First-principles data

MgCdO₂ (No. 33) was studied in r²SCAN, where its effective hole mass mh* along the direction of largest mass equals 8.76 m_e, its VB1–VB2 splitting at the VBM equals 0.01 eV, its minimum interband spacing to the next-higher band over near-edge electron states equals 3.34 eV and its smallest energy separation to the next band among states near the valence band maximum equals 0.00 eV.

Within r²SCAN+rVV10, AgNO₃·H₂O (No. 5) (remark: or more) is found to have an effective hole mass mh* along the direction of largest mass of 50 m_e.

Within r²SCAN+rVV10, Ba₂AsI (No. 166) is found to have an effective hole mass mh* along the direction of largest mass of 8.14 m_e, a VB1–VB2 splitting at the VBM of 0.08 eV, a minimum interband spacing to the next-higher band over near-edge electron states of 1.83 eV and a smallest energy separation to the next band among states near the valence band maximum of 0.00 eV.

defect chalcopyrite zinc indium telluride was studied in r²SCAN+rVV10, where its effective hole mass mh* along the direction of largest mass equals 0.57 m_e, its VB1–VB2 splitting at the VBM equals 0.00 eV, its minimum interband spacing to the next-higher band over near-edge electron states equals 0.30 eV, its smallest energy separation to the next band among states near the valence band maximum equals 0.00 eV, its energy separation between the CBM and the opposite-spin conduction band edge equals 0.00 eV and its energy separation between the VBM and the opposite-spin valence band edge equals 0.00 eV.

Sn₄Se₃Cl₂ (No. 164) was studied in r²SCAN+rVV10, where its effective hole mass mh* along the direction of largest mass equals 0.89 m_e, its VB1–VB2 splitting at the VBM equals 0.94 eV, its minimum interband spacing to the next-higher band over near-edge electron states equals 0.80 eV, its smallest energy separation to the next band among states near the valence band maximum equals 0.71 eV, its energy separation between the CBM and the opposite-spin conduction band edge equals 0.00 eV and its energy separation between the VBM and the opposite-spin valence band edge equals 0.00 eV.

α-bismuth monobromide (No. 12) was studied in r²SCAN+rVV10, where its effective hole mass mh* along the direction of largest mass equals 2.57 m_e, its VB1–VB2 splitting at the VBM equals 0.10 eV, its minimum interband spacing to the next-higher band over near-edge electron states equals 0.01 eV, its smallest energy separation to the next band among states near the valence band maximum equals 0.03 eV, its averaged effective mass of the heavier carrier type (electron or hole) equals 0.62 m_e and its e–h directional contrast equals 5.0.

LaAgO₂ (No. 166) was studied in r²SCAN, where its effective hole mass mh* along the direction of largest mass equals 4.85 m_e, its VB1–VB2 splitting at the VBM equals 0.13 eV, its minimum interband spacing to the next-higher band over near-edge electron states equals 1.93 eV and its smallest energy separation to the next band among states near the valence band maximum equals 0.00 eV.

Tl12V4As2O21 (P-31m) was studied in r²SCAN, where its effective hole mass mh* along the direction of largest mass equals 1.38 m_e, its VB1–VB2 splitting at the VBM equals 0.20 eV, its minimum interband spacing to the next-higher band over near-edge electron states equals 0.00 eV, its smallest energy separation to the next band among states near the valence band maximum equals 0.11 eV, its energy separation between the CBM and the opposite-spin conduction band edge equals 0.00 eV and its energy separation between the VBM and the opposite-spin valence band edge equals 0.00 eV.